Calculations on orthorhombic CuGeVO₄ in Cmcm with DFT (r2SCAN) yield a highest spin moment of any atom of 1.920 μB.

With DFT (PBE), we obtain for tetragonal TiWC₂ in P4/mmm a cell volume per atom of 10.2 Å3/atom.